Simulation summary

Task: estimate the SOGGA result for the titanium ruthenium carbide TiRu3C (Pm-3m) (on the lattice of ZrRu3C) (remark: without LO-TO splitting).
Answer: highest zone-center phonon 550 cm-1